HSE run on calcium aluminum germanide CaAl3Ge [#1] finished: near-Fermi-level density of states (DOS, window half-width ≈ 0.4 eV) = 0.344 states/eV per atom
r2SCAN+SOC run on lanthanum scandium germanide La3Sc2Ge3 [#193], Hf on the Sc site (HfSc), 1 in every 8 substituted finished: near-Fermi-level density of states (DOS, window half-width ≈ 0.4 eV) = 1.001 states/eV per atom
HSE12s run on NiAs-type AuSn finished: near-Fermi-level density of states (DOS, window half-width ≈ 0.4 eV) = 0.307 states/eV per atom
GGA-PBEsol run on hafnium germanide Hf2Ge [#140], Bi on the Hf site (BiHf), 1 in every 16 substituted finished: near-Fermi-level density of states (DOS, window half-width ≈ 0.4 eV) = 0.450 states/eV per atom
HSE run on Ni-Ga compound Ni5Ga6 [#12] finished: near-Fermi-level density of states (DOS, window half-width ≈ 0.4 eV) = 0.297 states/eV per atom
r2SCAN+D3(BJ) run on ScZr3Zn8 [P3m1], neutral Zr vacancy (next to 1 Sc, 12 Zn and 3 Zr), 36-atom cell finished: near-Fermi-level density of states (DOS, window half-width ≈ 0.4 eV) = 0.807 states/eV per atom
HSE run on Sr-Au-Bi compound Sr4Au3Bi [#139], neutral Au monovacancy (VAu) (8-fold site), periodic cell with 32 atoms finished: near-Fermi-level density of states (DOS, window half-width ≈ 0.4 eV) = 0.454 states/eV per atom
r²SCAN run on Y-Sc-Cu-Ga compound YScCu2Ga2 [#164], Ta on the Sc site (TaSc), 1 in every 6 substituted finished: near-Fermi-level density of states (DOS, window half-width ≈ 0.4 eV) = 0.505 states/eV per atom